BaMg3Ir [Pm-3m]
functional: r2SCAN meta-GGA
450 nm reflectance: 49 %
550 nm reflectance: 42 %
633 nm reflectance: 38 %
650 nm reflectance: 37 %

CaMgAg4In2 [R-3m]
functional: r2SCAN meta-GGA
450 nm reflectance: 63 %
550 nm reflectance: 72 %
633 nm reflectance: 71 %
650 nm reflectance: 70 %